TiIr2In in No. 139 / r²SCAN / D(E) averaged from about 0.4 eV below to about 0.4 eV above EF 0.285 states/eV per atom
LaAg2Al2 in No. 139, (100)-oriented surface, film thickness 4.5 Å / HSE12s (remark: doubtful: it includes the strain energy of another functional's geometry) / surface energy 1.16 J/m²
Ba2PdAu6Si in R-3m, neutral Ba interstitial, 30-atom cell / WC / D(E) averaged from about 0.4 eV below to about 0.4 eV above EF 0.396 states/eV per atom
Li2O in Fm-3m, (311) surface, 18.0 Å film / HISS / EA 1.08 eV
Ti2W3N5 in No. 187 / r²SCAN / a-axis length 2.864 Å / c-axis lattice parameter 14.02 Å
PdNi4 in I4/mmm, (100) surface, 8.9 Å film / HISS (remark: doubtful) / work function Φ 4.26 eV
SnTaNbO6 in Cm, (010) surface, 3.8 Å film / mBEEF / calculated energy band gap 3.40 eV
SrPd12 in Immm, Cd substituting for Pd (site 2 of 3), 1 in 24 / PET-OMat-S (machine-learned potential) / substitution energy -1.09 eV
Cs2ThH2S4 in No. 2, (110)-oriented surface, film thickness 9.8 Å / GGA-PBEsol / surface energy 0.34 J/m²
Ta6TeS3 in Amm2 / rev-vdW-DF2 / mean atomic volume 19.0 Å³/atom
BaPd2Sn2 in No. 129, (100)-oriented surface, film thickness 9.5 Å / GGA-PBEsol / calculated energy band gap 0.00 eV
perovskite yttrium scandate, scandium-site tellurium (Te_{Sc}), 1/8 substitution / r2SCAN+D3(BJ) (remark: doubtful: the cell may not be fully relaxed) / maximum spin magnetic moment on a single atom 0.205 μB
ScPdNiGa in No. 216 / PBEsol+DMFT / largest screened d-shell local moment in the paramagnetic phase 0.098 μB / maximum equal-time d-shell moment 1.001 μB / quasiparticle mass renormalization 1.193
ScAl2B3N6 in No. 8 / MACE-MPA-0+D3(BJ) (machine-learned potential) / enthalpy of formation -1.11 eV/atom
OsRuP4 in No. 10 / HSE06 / calculated smallest valence-to-conduction band gap at the same k-point 1.819 eV / directionally averaged hole effective mass (harmonic mean) 0.339 m0
Pd7SnGe2 in No. 139, (100)-oriented surface, film thickness 8.0 Å / mBEEF (remark: doubtful: it includes the strain energy of another functional's geometry) / surface energy 1.20 J/m²
RuCd2C6N6 in No. 162, nitrogen-site arsenic (As_{N}), with 5.56% arsenic / HSE06 / a-axis length 6.543 Å / c-axis lattice parameter 6.567 Å / average distance from the dopant site to its nearest neighbor 1.719 Å / per-atom volume change ΔV/V0 3.631 %
NbNi4 in No. 74, (001)-oriented surface, film thickness 12.2 Å / r²SCAN / D(E) averaged from about 0.2 eV below to about 0.2 eV above EF 0.749 states/eV per atom
CrNi2 in I4/mmm, (001) surface, 16.0 Å film / r2SCAN+rVV10 / D(E) averaged from about 0.2 eV below to about 0.2 eV above EF 1.172 states/eV per atom
GaB3N3P in P3m1 / rev-vdW-DF2 / directionally averaged hole effective mass (harmonic mean) 0.372 m0
RuPtAl2 in No. 123 / HSE06 / D(E) averaged from about 0.4 eV below to about 0.4 eV above EF 0.119 states/eV per atom
magnesium cyanamide (MgCN2) in No. 194, (11-20)-oriented surface, film thickness 8.1 Å / HSE06 / IP 5.92 eV
Mn2FeSi in I4/mmm, neutral Si vacancy, 32-atom cell, from the pure elements / GGA-PBEsol (remark: doubtful) / defect formation energy 4.14 eV
sulphotsumoite (Bi3Te2S), tellurium-site chlorine (Cl_{Te}) (6-fold site), 1/12 substitution / r2SCAN+D3(BJ)-ATM / substitution energy -0.55 eV